BeCdZn2S4 (I-42m) / PET-OMat-S (machine-learned potential) / elastic constant C44: 45.12 GPa / Poisson's ratio (Hill average): 0.291 / longitudinal speed of sound in a polycrystal: 5.358 km/s / transverse speed of sound in a polycrystal: 2.907 km/s / elastic Debye temperature: 356.9 K
Al2Ga2LaY (No. 164) / PET-OMat-S (machine-learned potential) / elastic constant C44: 55.77 GPa / Poisson's ratio (Hill average): 0.240 / longitudinal speed of sound in a polycrystal: 4.695 km/s / transverse speed of sound in a polycrystal: 2.747 km/s / elastic Debye temperature: 319.1 K
SnHfO3 (R3m) / PET-MAD-S 1.6+D3(BJ) (machine-learned potential) / elastic constant C44: 48.04 GPa / Poisson's ratio (Hill average): 0.322 / longitudinal speed of sound in a polycrystal: 5.032 km/s / transverse speed of sound in a polycrystal: 2.580 km/s / elastic Debye temperature: 354.6 K
Al4TaTi2 (No. 139) / PET-OMAD-S (machine-learned potential) / elastic constant C44: 71.78 GPa / Poisson's ratio (Hill average): 0.241 / longitudinal speed of sound in a polycrystal: 6.151 km/s / transverse speed of sound in a polycrystal: 3.592 km/s / elastic Debye temperature: 471.2 K
CuMgScZn (No. 216) / DFT-PBEsol / elastic constant C44: 68.30 GPa / Poisson's ratio (Hill average): 0.265 / longitudinal speed of sound in a polycrystal: 5.308 km/s / transverse speed of sound in a polycrystal: 3.003 km/s / elastic Debye temperature: 391.8 K
WRu4Al3 (P4/mmm) / PET-OMat-S (machine-learned potential) / elastic constant C44: 112.7 GPa / Poisson's ratio (Hill average): 0.281 / longitudinal speed of sound in a polycrystal: 6.201 km/s / transverse speed of sound in a polycrystal: 3.419 km/s / elastic Debye temperature: 471.3 K
AlO6Sr2V (No. 225) / DFT (LDA) / elastic constant C44: 148.8 GPa / Poisson's ratio (Hill average): 0.229 / longitudinal speed of sound in a polycrystal: 8.261 km/s / transverse speed of sound in a polycrystal: 4.901 km/s / elastic Debye temperature: 735.6 K
O6SSrZr (No. 149) / MACE-MPA-0 (machine-learned potential) / elastic constant C44: 34.05 GPa / Poisson's ratio (Hill average): 0.304 / longitudinal speed of sound in a polycrystal: 6.064 km/s / transverse speed of sound in a polycrystal: 3.219 km/s / elastic Debye temperature: 449.6 K
Si8TiW3 (No. 123) / PET-OMAD-S (machine-learned potential) / elastic constant C44: 163.2 GPa / Poisson's ratio (Hill average): 0.199 / longitudinal speed of sound in a polycrystal: 6.714 km/s / transverse speed of sound in a polycrystal: 4.116 km/s / elastic Debye temperature: 568.3 K
Cd2Hg5Te7 (No. 160) / PET-OMat-S (machine-learned potential) / elastic constant C44: 13.14 GPa / Poisson's ratio (Hill average): 0.306 / longitudinal speed of sound in a polycrystal: 2.829 km/s / transverse speed of sound in a polycrystal: 1.496 km/s / elastic Debye temperature: 149.6 K
AsIn4PSb2 (No. 121) / DFT-PBEsol / elastic constant C44: 30.47 GPa / Poisson's ratio (Hill average): 0.297 / Vickers hardness (empirical estimate): 3.571 GPa / longitudinal speed of sound in a polycrystal: 3.860 km/s / transverse speed of sound in a polycrystal: 2.074 km/s / elastic Debye temperature: 220.6 K
Cd3HgS3Te (No. 160) / Stillinger-Weber (force field) / elastic constant C44: 27.30 GPa / Poisson's ratio (Hill average): 0.277 / longitudinal speed of sound in a polycrystal: 4.018 km/s / transverse speed of sound in a polycrystal: 2.231 km/s / elastic Debye temperature: 247.3 K
P4Ru6Y (No. 187) / PET-OMAD-S (machine-learned potential) / elastic constant C44: 93.11 GPa / Poisson's ratio (Hill average): 0.312 / longitudinal speed of sound in a polycrystal: 6.409 km/s / transverse speed of sound in a polycrystal: 3.351 km/s / elastic Debye temperature: 466.5 K
Co3Ti4W (No. 123) / SevenNet-l3i5 (machine-learned potential) / elastic constant C44: 14.76 GPa / Poisson's ratio (Hill average): 0.436 / longitudinal speed of sound in a polycrystal: 4.856 km/s / transverse speed of sound in a polycrystal: 1.633 km/s / elastic Debye temperature: 229.8 K
Hg3Mg3S4Te2 (No. 156) / MACE-MPA-0 (machine-learned potential) / elastic constant C44: 11.90 GPa / Poisson's ratio (Hill average): 0.339 / longitudinal speed of sound in a polycrystal: 3.438 km/s / transverse speed of sound in a polycrystal: 1.697 km/s / elastic Debye temperature: 184.8 K
O4ScTa (No. 109) / SevenNet-0 (machine-learned potential) / elastic constant C44: 82.37 GPa / Poisson's ratio (Hill average): 0.311 / longitudinal speed of sound in a polycrystal: 6.708 km/s / transverse speed of sound in a polycrystal: 3.515 km/s / elastic Debye temperature: 508.6 K